* Co (cobalt metal) (P63/mmc), under a constant hydrostatic tension of 2 GPa, in shear on (0001) along [1-100], other stresses relaxed, stress and strain counted from the hydrostatic state: PBEsol strain normal to the plane (at 1.4% shear strain) 0.0 %, strain normal to the plane (at 3.5% shear strain) 0.1 %, strain normal to the plane (at 7% shear strain) 0.3 %, strain normal to the plane (at 8.8% shear strain) 0.5 %, strain normal to the plane (at 9.3% shear strain) 0.5 %, strain normal to the plane (at 10.5% shear strain) 0.6 %
* ZrN (zirconium(III) nitride) (Fm-3m), in biaxial tension in (111), equal strains in the plane, free along its normal: r²SCAN (remark: past the first instability in r2SCAN) strain normal to the plane (at 20% biaxial strain) -34.6 %
* NbAl3 (niobium trialuminide) (I4/mmm), D022 structure, in shear on (001) along [110], other stresses relaxed: r²SCAN (remark: past the first instability in r2SCAN) strain normal to the plane (at 21% shear strain) 3.5 %, strain normal to the plane (at 24.5% shear strain) 4.7 %, strain normal to the plane (at 28% shear strain) 5.9 %
* Si (elemental silicon) (P63/mmc), hexagonal-diamond structure, in shear on (0001) along [1-100], other stresses relaxed: r²SCAN strain normal to the plane (at 21% shear strain) -0.4 %, strain normal to the plane (at 24.5% shear strain) -0.8 %, strain normal to the plane (at 28% shear strain) -1.3 %, strain normal to the plane (at 31.5% shear strain) -1.9 %, strain normal to the plane (at 35% shear strain) -2.8 %
* Cu (Fm-3m), in shear on (111) along [1-10], other stresses relaxed: r²SCAN strain normal to the plane (at 17.5% shear strain) 0.2 %
* FeAl (iron monoaluminide) (Pm-3m), in shear on (110) along [001], other stresses relaxed: r²SCAN (remark: a lower, probably false magnetic state was set aside; run without spin, though a magnetic state lies lower at the highest stress) strain normal to the plane (at 1.4% shear strain) 0.0 %, strain normal to the plane (at 3.5% shear strain) 0.2 %, strain normal to the plane (at 7% shear strain) 0.7 %, strain normal to the plane (at 10.5% shear strain) 1.6 %, strain normal to the plane (at 14% shear strain) 2.7 %
* InP (indium monophosphide) (F-43m), ordered As-for-P substitution (1 per 8 P sites), neutral In8P7As cell of symmetry F-43m, in shear on (111) along [11-2], other stresses relaxed: r²SCAN strain normal to the plane (at 42% shear strain) -2.4 %, strain normal to the plane (at 45.5% shear strain) -2.8 %